Computed values

TaMnP (Pnma) by r2SCAN, with independent particles => k (film, λ = 193 nm) 2.06, film refractive index at 193 nm 2.36